With DFT (r2SCAN), we obtain for boron trapped by the tantalum vacancy in hexagonal tantalum disilicide (TaSi2) [#180] (B next to 4 Si, including the vacancy's formation, B taken from B2H6 with release of H2, removed Ta referred to the pure element) (remark: not checked against measurements) a solution energy (without zero-point energy) of 4.39 eV and a solution energy (with zero-point energy) of 4.07 eV. Calculations on an interstitial Fe atom in hexagonal tantalum nitride (Ta5N6) [#193] with DFT (r2SCAN) (remark: not checked against measurements; the ideal crystal is unstable in this method) yield a solution energy (against bulk Fe) of 2.32 eV. Calculations on Ga on the Mo site in cubic trimolybdenum silicide (Mo3Si) [#223] with DFT (r2SCAN) (remark: not checked against measurements) yield a solution energy (against bulk Ga and bulk Mo) of 1.80 eV. With RPBE on rescaled r2SCAN geometries, we obtain for sulfur trapped by the cobalt vacancy in cubic cobalt monosilicide (CoSi) [#198] (S next to 3 Co and 5 Si, including the vacancy's formation, S taken from H2S with release of H2, removed Co referred to the pure element) (remark: not checked against measurements) a solution energy (without zero-point energy) of 5.06 eV and a solution energy (with zero-point energy from r2SCAN) of 4.98 eV.